We ran LAK on r2SCAN geometries on an O atom (neighbours Ga at 1.82 Å (which has 3 O), Ga at 1.85 Å (4 O), Zn at 1.97 Å (4 O); 2.85 Å from the defect) at an O vacancy (charge +1; the missing O was bonded to 1 In, 1 Ga and 1 Zn; nearest metals Ga at 1.7 Å, Zn at 2.1 Å, In at 2.4 Å, Zn at 3.0 Å and Ga at 3.5 Å) in amorphous InGaZnO4 (remark: not checked against measurements; a learned potential made the glass; this form is never the stable one in HSE06) and found that its ¹⁷O isotropic hyperfine coupling constant is -42.3 MHz, its ¹⁷O hyperfine principal value (smallest in magnitude) is -32.4 MHz, its principal value of A(¹⁷O) with the second-largest magnitude is -32.5 MHz and its oxygen-17 principal hyperfine parameter A of largest magnitude is -62.0 MHz. We ran r2SCAN on an O atom (neighbours Zn at 1.90 Å (which has 3 O), Ga at 1.92 Å (4 O), Zn at 2.02 Å (4 O); 2.32 Å from the defect) at an O vacancy (charge +1; the missing O was bonded to 1 Ga and 3 Zn; nearest metals Ga at 1.6 Å, Zn at 2.0 Å, Zn at 2.0 Å, Zn at 2.6 Å and Zn at 3.5 Å) in non-crystalline In–Ga–Zn oxide with [In]:[Ga]:[Zn] = 1:3:6 (remark: not checked against measurements; a learned potential made the glass; this form is never the stable one in HSE06) and found that its ¹⁷O isotropic hyperfine coupling constant is -49.3 MHz, its ¹⁷O hyperfine principal value (smallest in magnitude) is -38.5 MHz, its principal value of A(¹⁷O) with the second-largest magnitude is -38.8 MHz and its oxygen-17 principal hyperfine parameter A of largest magnitude is -70.6 MHz. We ran HSE06 on r2SCAN geometries on an O atom (neighbours In at 2.15 Å (which has 5 O), In at 2.16 Å (6 O), In at 2.19 Å (4 O), In at 2.34 Å (6 O); 3.18 Å from the defect) at an O vacancy (charge +1; the missing O was bonded to 4 In; nearest metals In at 2.2 Å, In at 2.2 Å, In at 2.3 Å, In at 2.3 Å and In at 3.4 Å) in non-crystalline In–Ga–Zn oxide with [In]:[Ga]:[Zn] = 10:1:1 (remark: not checked against measurements; a learned potential made the glass; it may ionize in a larger cell; this form is never the stable one in HSE06) and found that its ¹⁷O isotropic hyperfine coupling constant is -49.4 MHz, its ¹⁷O hyperfine principal value (smallest in magnitude) is -41.4 MHz, its principal value of A(¹⁷O) with the second-largest magnitude is -41.8 MHz and its oxygen-17 principal hyperfine parameter A of largest magnitude is -64.9 MHz. When an O atom (neighbours Ga at 1.79 Å (which has 3 O), Zn at 1.96 Å (4 O), Zn at 2.00 Å (4 O); 2.65 Å from the defect) at an O vacancy (charge +1; the missing O was bonded to 2 Ga and 1 Zn; nearest metals Ga at 1.6 Å, Ga at 2.0 Å, Zn at 2.3 Å, Zn at 3.5 Å and Ga at 3.6 Å) in non-crystalline In–Ga–Zn oxide with [In]:[Ga]:[Zn] = 1:1:2 is calculated with HSE06 on r2SCAN geometries (remark: not checked against measurements; a learned potential made the glass; this form is never the stable one in HSE06), the ¹⁷O isotropic hyperfine coupling constant is -33.0 MHz, the ¹⁷O hyperfine principal value (smallest in magnitude) is -20.0 MHz, the principal value of A(¹⁷O) with the second-largest magnitude is -20.6 MHz and the oxygen-17 principal hyperfine parameter A of largest magnitude is -58.4 MHz.